First-principles data

HSE06-D3(BJ)//r²SCAN+rVV10 run on a-HfO2 surface, OH coverage 6.7 nm⁻², reaction O-H* + Ta(NMe2)5 → O-Ta(NMe2)4* + HNMe2 (first ligand exchange), surface supercell of 1.19 nm² (remark: not checked against measurements; a more strongly bound state lies off this path; one patch of a glass that a learned potential made) finished: adsorption energy before reaction (negative if bound) = -1.42 eV